Calculated properties

With PBEsol, we obtain for niobium atoms randomly occupying aluminum lattice sites in Al$_{3}$Nb (I4/mmm) (tetragonal D022, Al-site defect fraction 4%, equivalent to 3.1 in every 100 lattice sites) a root-mean-square displacement of the atoms from their lattice sites of 0.04 Å and a largest principal strain against the perfect crystal at equal volume (in any cell, uncertain by up to 2 points) of 0.7 %.